Computed values

CO adsorbed on Rh(111) with an O precoverage of 11.9 nm⁻², 1.01 nm² cell
functional: rev-vdW-DF2
shortest bond from adsorbate C to surface Rh: 1.86 Å
C-O bond length within the adsorbate: 1.15 Å